Simulation summary

When a Zn atom (bonded to 4 O; 2.51 Å from the defect) at interstitial H (charge -1; as H on metal; nearest metals Zn at 1.7 Å, Zn at 2.0 Å, Zn at 2.4 Å, Zn at 2.5 Å and Zn at 2.9 Å) in amorphous Ga-Zn mixed oxide with a molar Ga-to-Zn ratio of 1:5 is calculated with LAK on r2SCAN geometries (remark: such values missed their lab check; a learned potential made the glass; usually not the lowest form at this charge), the ⁶⁷Zn quadrupolar coupling constant C_Q is -21.9 MHz.

When Ni at the Σ17 (530)[001] symmetric tilt grain boundary in bcc Mo (one solute atom per 0.87 nm²) is calculated with r2SCAN (remark: not checked against measurements), the ΔE_seg,FS from substitutional bulk Mo, minimum-energy site on either fracture surface, negative if bound is -1.52 eV.

When the aqueous cleavage of the Hf-O bond of Hf(OH)3-OAl(OH)2(H2O) (a cluster model of doped or mixed HfO2) by HF2⁻ (3 further explicit waters, etchant at 1 mol/L, a path on which the metal first binds the new group) is calculated with ωB97M-V/SMD//B3LYP-D4 (remark: this method missed its lab check; the change with temperature is unreliable; the metal has fewer neighbors than in many solids, so may react far more easily than its film; the metal may hold too few waters; ωB97M-V's barriers on metals are below measured ones; forms with a further bridge, which can be much lower, were left out), the ΔG‡(80 °C, largest rise from reactants or any earlier minimum) is 41.5 kJ/mol and the base-10 logarithm of the per-bond Eyring rate in s⁻¹ at 80 °C and an etchant concentration of 1 mol L⁻¹ is 6.7.

We ran r2SCAN on a Ga atom (bonded to 4 O; 3.16 Å from the defect) at an O vacancy holding one H (charge +1; as H on metal; the missing O was bonded to 3 Ga; nearest metals Ga at 1.9 Å, Ga at 1.9 Å, Ga at 2.2 Å, Ga at 3.2 Å and Ga at 3.4 Å) in amorphous Ga2O3 (a-Ga2O3) (remark: such values missed their lab check; a learned potential made the glass) and found that its C_Q(⁷¹Ga) is 26.2 MHz and its EFG asymmetry parameter η is 0.10.

We ran r2SCAN on a regular Si-Si bond with added NH near the interface of SiO2 on Si0.5Ge0.5(001) strained to Si (1.6 Å into the Si0.5Ge0.5 from interface 1) (remark: one site in one model; this method missed its lab check) and found that its N-H bond distance, charge state 0 is 1.015 angstrom, its harmonic N-H bond-stretching frequency, q = 0 is 3501 cm⁻¹, its anharmonic ν̃(N–H) stretch, charge state 0 is 3350 cm⁻¹, its harmonic vibrational frequency of the N-D stretch, charge 0 is 2558 cm⁻¹ and its anharmonic ν(N-D), q = 0 is 2477 cm⁻¹.

We ran r2SCAN+rVV10//rev-vdW-DF2 on the reaction Ru(Me-amd)2(CO)2* → Ru(Me-amd)(CO)2* + Me-amd* on Ru(0001) precovered with 3.8 NH per nm² (1.59 nm² cell, Me-amd: N,N'-dimethylacetamidinate) (remark: the same calculation in rev-vdW-DF2 missed its lab check on clean surfaces' barriers; the barrier may be far too high, as the path may not begin at the reactant's lowest pose; DFT didn't follow the whole path) and found that its reaction barrier measured from the adsorbed reactant is 0.64 eV and its transition-state energy relative to the gas-phase reactant is -3.81 eV.

We ran r2SCAN on a Ga atom (neighbours O at 1.87, 1.91, 1.91 and 1.95 Å; H at 1.74 Å; nearest metal Ga at 2.76 Å; 1.74 Å from the defect) at an O vacancy with two H 4.2 and 7.2 Å away (charge +2; as one H on metal and a hydroxyl; the missing O was bonded to 3 Ga; the metals nearest to the vacant site are Ga at 1.9 Å, Ga at 2.2 Å, Ga at 2.3 Å, Ga at 3.0 Å and Ga at 3.0 Å) in amorphous In-Ga oxide (In:Ga = 1:5) (remark: such values missed their lab check; a learned potential made the glass) and found that its C_Q(⁷¹Ga) is 18.5 MHz and its EFG asymmetry parameter η is 0.34.

When a Ga atom (bonded to 3 Cl, and to O of the surface) of intact adsorbed GaCl3 on amorphous HfO2 with 6.7 OH groups/nm² (coverage 0.84 per nm²) is calculated with r2SCAN+rVV10 (remark: one small patch, and a learned potential made the glass; a bond of the surface opens), the min. Ga-Cl bond distance is 2.16 angstrom, the d_max(Ga–Cl) is 2.21 angstrom, the distance from adsorbate Ga to the bonded surface O atom is 1.84 angstrom and the height above the topmost non-hydrogen atom of the adsorbate-free surface is -0.1 angstrom.

We ran LAK on r2SCAN geometries on an O atom (bonded to 3 In and 1 Ga; 2.99 Å from the defect) at an O vacancy holding two H (charge 0; as two H on metals; the missing O was bonded to 2 In and 2 Ga; nearest metals Ga at 1.8 Å, In at 2.3 Å, Ga at 2.5 Å, In at 2.6 Å and Ga at 3.5 Å) in amorphous In-Ga mixed oxide with a molar In-to-Ga ratio of 3:1 (remark: such values missed their lab check; a learned potential made the glass) and found that its C_Q(¹⁷O) is -2.99 MHz.

When the gas-phase silylation Al(CH3)2Cl + Si2Cl6 → Al(SiCl3)(CH3)Cl + SiCl3CH3 is calculated with r2SCAN-D4//ωB97X-D3(BJ) (remark: not checked against measurements), the singlet TS enthalpy relative to isolated reactants (T = 298 K) is 98.7 kJ/mol.

We ran HSE06 on a selenium-for-nitrogen substitution in beta-silicon nitride (charge +2, spin 1/2, on the N site with 3 Si at a mean 1.73 Å, about C3h symmetry, nucleus: Si with 3 N at 1.68 to 1.69 Å and 1 Se at 2.25 Å, 2.25 Å from the atom with the most spin, mean of 3 alike) (remark: the isotropic part lacks core polarization) and found that its weakest principal silicon-29 hyperfine coupling is 8.54 MHz, its ²⁹Si principal hyperfine coupling constant (intermediate in magnitude) is 8.83 MHz and its largest-magnitude principal value of the ²⁹Si hyperfine tensor is 10.1 MHz.

We ran r2SCAN on a cadmium-for-aluminum substitution in copper dialuminide (I4/mcm) and found that its net Bader charge of cadmium is -0.14 e, its μ(Cd) is 0 μB, its V_rel is 6.0 Å3, its closest Cd-Cu contact is 2.66 angstrom and its closest Cd-Al contact is 2.79 angstrom.

We ran rev-vdW-DF2 on a single gold atom adsorbed on a suspended BiOCl monolayer (remark: depends on the cell's size; the same atoms are lower as another defect; not checked against measurements) and found that its binding energy of the free neutral atom to the sheet (positive if bound) is 0.90 eV.

When the gas-phase protolysis Ni(tmeda)Cl2 + (CH3)2NNH2 → Ni(CH3N(CH3)NH)(tmeda)Cl + HCl (tmeda: tetramethylethylenediamine) is calculated with ωB97X-D3(BJ), the bond length r(Ni–Cl) (reactant 1, reacting bond) is 2.21 angstrom, the BO_Mayer(Ni–Cl) of the reacting bond in reactant 1 is 0.83, the q(Ni) (Hirshfeld, reactant 1) is 0.28 e, the r(H-N) for the reacting bond of reactant 2 is 1.01 angstrom and the Mayer bond order of the reacting H-N bond in the second reactant is 0.99.

We ran PBEsol on manganese substituted for silicon at the coincidence interface between silicon-terminated CoSi2(111) and tantalum-terminated WC-structured TaN(0001) (one solute atom per 0.86 nm², matched at 7:12 surface cells, rotated by 10.9°, TaN strained by -2.2% and -2.2%) (remark: the same calculation in r2SCAN missed its lab check; an idealized interface, with no sites tried inside the TaN; the conductor would break within itself first) and found that its change in ideal work of separation per segregant atom, Rice-Wang thermodynamic model, segregant on the CoSi2 fracture surface (negative if embrittling) is -0.74 eV.

When an O atom (neighbours Zn at 1.95 Å (which has 4 O), In at 2.09 Å (5 O), In at 2.16 Å (6 O), In at 2.32 Å (6 O)) in amorphous In-Zn mixed oxide with a molar In-to-Zn ratio of 1:3 (defect-free, quenched sample 7, 1 eV broadening, energy scale calibrated to ZnO's measured peak) is calculated with LAK with a full core hole on r2SCAN geometries (remark: such values missed their lab check; a learned potential made the glass), the oxygen K-edge XAS onset (0.25 Mb cross-section threshold) is 531.54 eV, the intensity-weighted mean energy of the O K-edge absorption (528–548 eV) is 538.52 eV, the X-ray absorption peak energy E_p (O K edge, 1st of 3 peaks) is 534.1 eV, the O K-edge absorption peak energy (2nd of 3 peaks) is 537.0 eV and the energy of the 3rd of 3 absorption maxima at the oxygen K edge is 540.0 eV.